1. ordered Mg₀.₂Cd₀.₈O (space group No. 82): hybrid DFT (HSE06) calculated lowest direct bandgap 1.643 eV, mh* (harmonic average over directions) 0.712 mₑ